DFT results

r2SCAN on HSE06 geometries run on rutile (titanium(IV) oxide), Mg atom occupying a Ti lattice site paired with an O vacancy, charge -1, spin 1/2, about C1 symmetry, nucleus: Ti with 6 O at 1.97 to 2.05 Å, with the most spin (remark: hardly checked against measurements for such a metal; much of the isotropic part may be the PAW potential's error; the orbital term is left out, and may be large; in a test radical the isotropic part was over 25% off the all-electron value) finished: isotropic part of the ⁴⁷Ti hyperfine tensor = 8.23 MHz